Q: What does r²SCAN+rVV10 give for tetragonal (P42/nmc) ZrO2 with Y on 3.12% of the cation sites, Gd on 3.12% of the cation sites and compensating vacancies on 1.56% of the O sites (stress-free, one quasi-random Zr30YGdO63 cell) (remark: not checked against measurements)?
A: The mean optical permittivity is 5.04.